Calculated properties

monoclinic Bi5Cu4S10 (C2/m, no. 12) | DFT-r2SCAN | total magnetic moment per atom 0.00 μ_B/atom